According to r²SCAN, AlGaZnO<sub>4</sub> [R3m] has a CBM effective mass of 0.30 m₀. At the HSEsol level, BaGeSi3O9 [P-6c2] shows a computed minimum vertical band gap of 5.874 eV. At the GGA-PBEsol level, TiFe<sub>3</sub>O<sub>6</sub> [R3] shows an atomic volume of 10 A^3/atom. According to PBE+D3(BJ), TiPt2Se6 [P-3m1] (+2.4% biaxial strain in the (0001) plane) has an atomic volume of 21 A^3/atom. According to PET-OMat-S (machine-learned potential), Ba<sub>2</sub>TiSnO<sub>6</sub> [P4/mmm] (+3% uniaxial strain along [110]) has an atomic volume of 14 A^3/atom. At the PET-OMat-S (machine-learned potential) level, NaY<sub>3</sub>S<sub>3</sub>TeSe [P-6] shows an atomic volume of 39 A^3/atom. At the PW91 level, Cu6InSn [P4/mmm] (+1% biaxial strain in the (001) plane) shows an atomic volume of 15 A^3/atom. At the GGA-PBEsol level, GdCuSn [P63mc] (+1% uniaxial strain along [1-100]) shows a computed energy band gap of 0.0 eV. According to GGA-PBEsol, K6ZnS4 [P63mc] (+1.5% uniaxial strain along [11-20], other dimensions held) has an elastic strain energy of 0.737 meV atom⁻¹ and a uniaxial stress (tension positive) of 0.643 GPa. According to GGA-PBEsol, HfV [P-6m2] (on the lattice of TiV) has a N(E) within ~0.2 eV of E<sub>F</sub> of 1.463 states/eV per atom and a mean carrier speed at the Fermi energy of 2.743 10⁵ m/s. At the GGA-PBE level, WCr<sub>2</sub>B<sub>3</sub> [Amm2] shows an atomic volume of 9 A^3/atom. According to GGA-PBE, Hf<sub>2</sub>CSi [R-3m] (-2% biaxial strain in the (0001) plane) has an out-of-plane strain normal to (0001) of 1.957 %. At the GGA-PBEsol level, Cu<sub>9</sub>InSn<sub>2</sub> [P2] shows a mass density of 9.196 g cm⁻³, an average nearest-neighbor distance of 2.571 Å, a unit-cell parameter a of 5.254 Å, a unit-cell parameter b of 4.665 Å, a length of lattice vector c of 6.870 Å and a β (conventional cell) of 97.71 °. According to LDA, RbCdSb [P4/nmm] (-1.2% biaxial strain in the (001) plane) has an elastic strain energy of 1.629 meV atom⁻¹ and an average in-plane stress (σ<sub>xx</sub> + σ<sub>yy</sub>)/2 (tensile > 0) of -0.698 GPa. At the HSE03 level, an atomically thin sheet of GeSSe shows a computed energy band gap of 0.6 eV. At the WC level, B1 CsI shows a computed energy band gap of 4.0 eV. Experiment gives CsI (Pm-3m) a band gap of 6.4 eV (host lattice of activated phosphor).